At the r2SCAN+rVV10 level, a free-standing (111) film of 6 cation layers cut from polar orthorhombic (Pca21) HfO2 (polar axis c, 1×2 cell, with 2 × (OH⁻ added on the positive face and H⁺ added on the negative face), doped with 2 Y for Hf and 1 O vacancy per 90 Å² cell, dopants in the outermost cation layer at the polarization's negative face) (remark: not checked against measurements; sensitive to the arrangement of H) shows a change on doping in the vacuum-level step (polarization's positive face minus polarization's negative face) of 0.47 eV.
According to r2SCAN on r2SCAN+rVV10 geometries, a free-standing (001) film of 6 cation layers cut from polar orthorhombic (Pca21) Hf0.5Zr0.5O2 (polar axis c, Hf and Zr in alternate planes, 1×2 cell, with 2 × (OH⁻ added on the positive face and H⁺ added on the negative face), doped with 2 Sm for Hf and 1 O vacancy per 53 Å² cell, dopants in the outermost cation layer at the polarization's negative face) (remark: not checked against measurements; includes a lasting rearrangement of the host; sensitive to the arrangement of H) has a change on doping in the vacuum-level step (polarization's positive face minus polarization's negative face) of -0.73 eV.
At the r2SCAN+rVV10 level, a free-standing (101) slab of tetragonal (P42/nmc) HfO$_2$ with 6 cation layers (indexed on a 3.6 × 3.6 × 5.2 Å cell, with 2 H2O taken up on each face, doped with 1 Al for Hf and 1 interstitial H per 45 Å² cell, dopants in the middle layers) (remark: not checked against measurements; the doped film is only metastable; sensitive to the arrangement of H; its sign can depend on which middle layer the dopants took) shows a change on doping in the vacuum-level step (face with the higher vacuum level before doping minus face with the lower vacuum level before doping) of 0.20 eV.
According to r2SCAN+rVV10, a Pca2_1 ZrO$_2$ (111) slab in vacuum (6 cation layers) (polar c axis, 1×2 cell, 2 OH⁻ on the P+ face and 2 H⁺ on the P− face, 2 La_Zr + 1 V_O per 92 Å² cell, La in the outermost cation layer of the P− face) (remark: not checked against measurements; includes a lasting rearrangement of the host; sensitive to the arrangement of H) has a change on doping in the vacuum-level step (polarization's positive face minus polarization's negative face) of 0.56 eV.